DFT results

Crystal; Space group; System; Method; Remark; Result
tantalum phosphide; I4₁md; free-standing (001) nanofilm (thickness 0.57 nm), 4 atomic layers thick, inequivalent surfaces, Ta-terminated top covered by an ordered nitrogen overlayer at 9 atoms nm⁻², T = 300 K, current ∥ the less conductive in-plane ⟨100⟩ axis; PBEsol + non-self-consistent spin-orbit coupling on rescaled r2SCAN geometries; not checked against measurements; "ballistic conductance per width G/W at -0.2 eV relative to the Fermi level 4.71 G₀/nm; ballistic conductance per width G/W at -0.1 eV relative to the Fermi level 5.74 G₀/nm; ballistic conductance per width G/W at +0.1 eV relative to the Fermi level 4.26 G₀/nm; ballistic conductance per width G/W at +0.2 eV relative to the Fermi level 3.56 G₀/nm"
cobalt disilicide; Fm3̄m; free-standing (110) nanofilm (thickness 1.13 nm), 6 layers of atoms, upper face decorated with ordered hydrogen adatoms (5 nm⁻²), J ∥ [001], T = 300 K; RPBE on rescaled r2SCAN geometries; not checked against measurements; "ballistic conductance normalised to width 5.52 G₀/nm; area-specific ballistic conductance G_bal/A 0.374 ×10¹⁵ S/m²; conductance per unit cross section relative to bulk in the ballistic limit 0.476; σ/σ_bulk (same constant τ) 0.197; ballistic conductance relative to the clean film along the same crystal direction 1.02"
tantalum mononitride; Fm3̄m; free-standing (100) nanofilm (thickness 1.1 nm), 5-atomic-layer film with current flowing along [011] at 300 K; RPBE on rescaled r2SCAN geometries; not checked against measurements; "ballistic conductance normalised to width 17.1 G₀/nm; area-specific ballistic conductance G_bal/A 1.19 ×10¹⁵ S/m²; conductance per unit cross section relative to bulk in the ballistic limit 0.738; σ/σ_bulk (same constant τ) 0.538"
cobalt; P6₃/mmc; free-standing (0001) nanofilm (thickness 0.79 nm), 4 layers of atoms, upper face decorated with ordered fluorine adatoms (9.6 nm⁻²), J ∥ [11̄00], T = 300 K; RPBE on rescaled PBEsol geometries; "not checked against measurements; a lower magnetic state may have been missed"; "ballistic conductance normalised to width 10.2 G₀/nm; area-specific ballistic conductance G_bal/A 0.975 ×10¹⁵ S/m²; conductance per unit cross section relative to bulk in the ballistic limit 0.941; σ/σ_bulk (same constant τ) 0.972; relative contribution of the majority spin channel to the total ballistic conductance 46 %; ballistic conductance relative to the clean film along the same crystal direction 0.905"